CuZn<sub>16</sub>Sn<sub>15</sub>Sb<sub>16</sub>As<sub>16</sub> (space group P1) by r2SCAN+rVV10 -> formation energy per atom -0.13 eV per atom
MnAl6Si2 (space group P-62m) by DFT-r2SCAN -> formation energy per atom 0.03 eV per atom
Mg<sub>3</sub>Ti<sub>9</sub>O<sub>20</sub> (space group Cm) by DFT-r2SCAN -> formation energy per atom -3.27 eV per atom
YPtAl (space group Pnma) by DFT-r2SCAN -> formation energy per atom -1.25 eV per atom
MgTi (space group Cmme) by DFT-r2SCAN -> formation energy per atom 0.03 eV per atom
ordered Mg<sub>0.2</sub>Cd<sub>0.8</sub>Te (space group I-4m2) by r2SCAN+rVV10 -> formation energy per atom -0.62 eV per atom
Ba<sub>3</sub>Sr<sub>2</sub>Ta<sub>4</sub>O<sub>15</sub> (space group P-3m1) by DFT-r2SCAN -> formation energy per atom -3.30 eV per atom
ZnAlAsSe (space group R3m) by DFT-HSE06 -> formation energy per atom -0.74 eV per atom